Simulation summary

At the DFT-r2SCAN level, Rb2K2Hg2O (C2/m) shows a field gradient Vzz (Hg) of 5.50 ×10²¹ V/m², a field gradient's asymmetry (Hg) of 0.84, a quadrupole coupling size (Hg) of 51.4 MHz and a highest NQR line (Hg) of 28.6 MHz.
According to DFT-r2SCAN, Ca8Pt2Ga (C2/m) has a field gradient Vzz (Pt) of -6.39 ×10²¹ V/m² and a field gradient's asymmetry (Pt) of 0.31.
At the DFT-r2SCAN level, Sc3Pt (Cmcm) shows a field gradient Vzz (Pt) of 34.3 ×10²¹ V/m² and a field gradient's asymmetry (Pt) of 0.34.
At the r²SCAN+rVV10 level, Pt₂IrTe₆ (P-31m) shows a field gradient Vzz (Pt) of 8.96 ×10²¹ V/m², a field gradient's asymmetry (Pt) of 0.00, a field gradient Vzz (Ir) of 9.68 ×10²¹ V/m², a field gradient's asymmetry (Ir) of 0.00, a quadrupole coupling size (Ir) of 191 MHz and a highest NQR line (Ir) of 95.5 MHz.
At the DFT-r2SCAN level, Ca₃PdPt₆B₂ (R-3m) shows a field gradient Vzz (Pt) of -22.7 ×10²¹ V/m² and a field gradient's asymmetry (Pt) of 0.22.
At the DFT-r2SCAN level, SrAu₂F₈ (Pnnm) shows a field gradient Vzz (Au) of -18.8 ×10²¹ V/m² and a field gradient's asymmetry (Au) of 0.23.
According to DFT-r2SCAN, Sr₆Mg₂In (Fmmm) has a field gradient Vzz (Mg) of -0.05 ×10²¹ V/m², a field gradient's asymmetry (Mg) of 0.21, a quadrupole coupling size (Mg) of 0.225 MHz, a highest NQR line (Mg) of 0.067 MHz, a field gradient Vzz (In) of 0.68 ×10²¹ V/m² and a field gradient's asymmetry (In) of 0.25.
At the DFT-r2SCAN level, SrPt₂AlSi (I-4m2) shows a field gradient Vzz (Pt) of 10.3 ×10²¹ V/m² and a field gradient's asymmetry (Pt) of 0.24.
According to DFT-r2SCAN, GeIrSe (P2₁/c) has a field gradient Vzz (Ir) of 14.7 ×10²¹ V/m² and a field gradient's asymmetry (Ir) of 0.24.
At the DFT-r2SCAN level, Co₆Ni₈Pt (R-3) shows a field gradient Vzz (Pt) of -2.23 ×10²¹ V/m² and a field gradient's asymmetry (Pt) of 0.00.
At the DFT-r2SCAN level, ScIrCuSi2 (I-4m2) shows a field gradient Vzz (Ir) of -10.4 ×10²¹ V/m² and a field gradient's asymmetry (Ir) of 0.00.
According to DFT-r2SCAN, AgAu₂Zn₅ (I4/mmm) has a field gradient Vzz (Au) of -6.47 ×10²¹ V/m², a field gradient's asymmetry (Au) of 0.00, a quadrupole coupling size (Au) of 85.6 MHz and a highest NQR line (Au) of 42.8 MHz.
At the DFT-r2SCAN level, La₂Pd₃PtSb₄ (P-4m2) shows a field gradient Vzz (Pt) of -5.91 ×10²¹ V/m² and a field gradient's asymmetry (Pt) of 0.00.
At the DFT-r2SCAN level, NbNi2Pt2 (C2/c) shows a field gradient Vzz (Pt) of -8.24 ×10²¹ V/m² and a field gradient's asymmetry (Pt) of 0.03.
According to DFT-r2SCAN, Sr₂IrGe₂ (C2/m) has a field gradient Vzz (Ir) of 16.6 ×10²¹ V/m², a field gradient's asymmetry (Ir) of 0.07, a quadrupole coupling size (Ir) of 327 MHz and a highest NQR line (Ir) of 164 MHz.
At the DFT-r2SCAN level, MgPd2Pt5 (I4/mmm) shows a field gradient Vzz (Pd) of -0.08 ×10²¹ V/m².
At the DFT-r2SCAN level, Ti₂OsPdSb₂ (I-42d) shows a field gradient Vzz (Os) of 1.33 ×10²¹ V/m² and a field gradient's asymmetry (Os) of 0.00.
At the DFT-r2SCAN level, La₆Ir₂PtAu₃ (C2/m) shows a field gradient Vzz (Ir) of -5.52 ×10²¹ V/m², a field gradient's asymmetry (Ir) of 0.15, a quadrupole coupling size (Ir) of 109 MHz, a highest NQR line (Ir) of 54.7 MHz, a field gradient Vzz (Pt) of -5.34 ×10²¹ V/m² and a field gradient's asymmetry (Pt) of 0.28.
At the DFT-r2SCAN level, Sc₂RuAuC (P4/mmm) shows a field gradient Vzz (Au) of 0.99 ×10²¹ V/m², a field gradient's asymmetry (Au) of 0.00, a quadrupole coupling size (Au) of 13.1 MHz and a highest NQR line (Au) of 6.54 MHz.
At the r²SCAN+rVV10 level, NaAgHg₂Cl₆ (C2/c) shows a field gradient Vzz (Hg) of -25.7 ×10²¹ V/m², a field gradient's asymmetry (Hg) of 0.74, a quadrupole coupling size (Hg) of 241 MHz and a highest NQR line (Hg) of 131 MHz.
According to DFT-r2SCAN, Zr₃IrCu₂Al₃ (P-62m) has a field gradient Vzz (Ir) of -13.5 ×10²¹ V/m² and a field gradient's asymmetry (Ir) of 0.00.
At the r²SCAN+U level, Ba2CuIrO6 (I4/mmm) shows a field gradient Vzz (Ir) of -15.8 ×10²¹ V/m², a field gradient's asymmetry (Ir) of 0.01, a quadrupole coupling size (Ir) of 312 MHz and a highest NQR line (Ir) of 156 MHz.
At the DFT-r2SCAN level, Ba₂Pt₆GaSi (R-3m) shows a field gradient Vzz (Pt) of 25.2 ×10²¹ V/m² and a field gradient's asymmetry (Pt) of 0.94.
At the r²SCAN+rVV10 level, IrO(Se₂O₅)(SeO₃) (Cc) shows a field gradient Vzz (Ir) of -16.9 ×10²¹ V/m², a field gradient's asymmetry (Ir) of 0.66, a quadrupole coupling size (Ir) of 334 MHz and a highest NQR line (Ir) of 179 MHz.
According to DFT-r2SCAN, La₂AuGa₃ (Pmm2) has a field gradient Vzz (Au) of 42.0 ×10²¹ V/m², a field gradient's asymmetry (Au) of 0.29, a quadrupole coupling size (Au) of 556 MHz and a highest NQR line (Au) of 282 MHz.
According to DFT-r2SCAN, Sr₄Au₂Zn (R-3m) has a field gradient Vzz (Au) of -11.5 ×10²¹ V/m², a field gradient's asymmetry (Au) of 0.00, a quadrupole coupling size (Au) of 152 MHz and a highest NQR line (Au) of 76.0 MHz.
According to r²SCAN+U+rVV10, HgMnF₂ (R-3m) has a field gradient Vzz (Hg) of 16.2 ×10²¹ V/m², a field gradient's asymmetry (Hg) of 0.00, a quadrupole coupling size (Hg) of 152 MHz and a highest NQR line (Hg) of 75.9 MHz.
According to DFT-r2SCAN, Ni₂Pt (C2/m) has a field gradient Vzz (Pt) of 3.69 ×10²¹ V/m² and a field gradient's asymmetry (Pt) of 0.33.
At the DFT-r2SCAN level, Ce₂FeIr₃Si₄ (P-4m2) shows a field gradient Vzz (Fe) of -1.44 ×10²¹ V/m² and a field gradient's asymmetry (Fe) of 0.08.
According to DFT-r2SCAN, Y₄RuAu (C2/c) has a field gradient Vzz (Au) of 14.8 ×10²¹ V/m² and a field gradient's asymmetry (Au) of 0.90.
At the DFT-r2SCAN level, Hf₂ZrIr (P4/mmm) shows a field gradient Vzz (Ir) of -12.4 ×10²¹ V/m², a field gradient's asymmetry (Ir) of 0.00, a quadrupole coupling size (Ir) of 245 MHz and a highest NQR line (Ir) of 123 MHz.
According to DFT-r2SCAN, Co3Ir (P-6m2) has a field gradient Vzz (Ir) of 2.48 ×10²¹ V/m², a field gradient's asymmetry (Ir) of 0.00, a quadrupole coupling size (Ir) of 48.9 MHz and a highest NQR line (Ir) of 24.5 MHz.